Q: What does PBEsol give for Al4AsN2Sb in P3m1, no. 156?
A: The lattice constant a is 3.168 Å, the lattice constant c is 14.59 Å, the density is 4.355 g/cm³, the mean distance to the nearest neighbour is 2.161 Å, the shortest distance from N to its first shell of neighbours is 1.896 Å and the longest distance from N to its first shell of neighbours is 1.974 Å.

Task: estimate the r2SCAN+D3(BJ) result for Ta2MoS2Se4 in P3m1.
Answer: lattice constant a 3.358 Å, lattice constant c 19.61 Å, density 7.268 g/cm³ and mean distance to the nearest neighbour 2.531 Å

Q: What does r2SCAN give for CuRu4Ta3 in Pmmm, no. 47?
A: The lattice constant a is 3.232 Å, the lattice constant b is 4.316 Å, the lattice constant c is 8.647 Å, the density is 13.91 g/cm³, the mean distance to the nearest neighbour is 2.628 Å and the shortest distance from Ta to its first shell of neighbours is 2.554 Å.

Task: estimate the PBEsol result for CoNi2Ru in Imm2, no. 44.
Answer: lattice constant a 2.516 Å, lattice constant b 8.171 Å, lattice constant c 4.381 Å, density 10.23 g/cm³, mean distance to the nearest neighbour 2.496 Å and shortest distance from Co to its first shell of neighbours 2.494 Å

As measured, AgCu (amorphous) has a density of 9.75 g/cm³ (metallic glass).
Task: estimate the r2SCAN result for AgCu in R-3m.
Answer: lattice constant a 2.777 Å, lattice constant c 13.10 Å, density 9.761 g/cm³, mean distance to the nearest neighbour 2.708 Å, shortest distance from Ag to its first shell of neighbours 2.708 Å and longest distance from Ag to its first shell of neighbours 2.777 Å

Task: estimate the r2SCAN result for C2CrN2Ni5 in Cm, no. 8 (external pressure of 1.5 GPa).
Answer: lattice constant a 9.535 Å, lattice constant b 2.707 Å, lattice constant c 6.725 Å, density 7.631 g/cm³, mean distance to the nearest neighbour 1.932 Å and shortest distance from N to its first shell of neighbours 1.899 Å

Q: What does HSE06 give for MgMnMo2O8 in P2, no. 3 ((010) biaxial strain, ε = -0.5%)?
A: The lattice constant a is 4.727 Å, the lattice constant b is 5.769 Å, the lattice constant c is 4.886 Å, the density is 4.974 g/cm³, the mean distance to the nearest neighbour is 1.850 Å and the shortest distance from O to its first shell of neighbours is 1.762 Å.

Task: estimate the HSE06 result for Fe3HfSb2Ti in Cm, no. 8 (R3m ordered phase).
Answer: lattice constant a 4.200 Å, lattice constant c 20.71 Å, density 10.04 g/cm³ and mean distance to the nearest neighbour 2.559 Å